Computed values

Compound, System, Functional, Minimum harmonic wave number [cm⁻¹]
gaseous Al2(C2H7N2)2(Me)4 (C2H7N2 has SMILES CN(C)[NH-]), "from the crystal with space group P-1, 1 formula unit per primitive cell, hypothetical packing copied from the Ga analogue", rev-vdW-DF2, 7